Computed values

| Compound | System | Functional | Peak kinetic energy of any non-PKA atom (6.91 eV recoil) [eV] | Peak kinetic energy of any non-PKA atom (8.29 eV recoil) [eV] | Peak kinetic energy of any non-PKA atom (9.95 eV recoil) [eV] | Peak kinetic energy of any non-PKA atom (10.9 eV recoil) [eV] | Peak kinetic energy of any non-PKA atom (11.9 eV recoil) [eV] |
|---|---|---|---|---|---|---|---|
| InGaAs2 | recoiling As atom, CuAu-ordered zinc blende structure, bonded to 2 Ga and 2 In, 144-atom cell at 0 K, kicked about 3° off [-1-1-1], 2° from pointing at a bonded neighbour, on a line that passes 0.1 Å from the In atom 2.6 Å ahead | r2SCAN molecular dynamics | 4.3 | 5.4 | 6.7 | 7.4 | 8.2 |